Compound, Case, Functional, Remark, "Surface segregation energy from a substitutional site in bulk Mo, solute left at its as-cleaved site (negative if bound) [eV]"
Cl at a Σ3(110) twist GB in bcc Mo, one impurity atom per 0.84 nm², r²SCAN, not checked against measurements, -5.10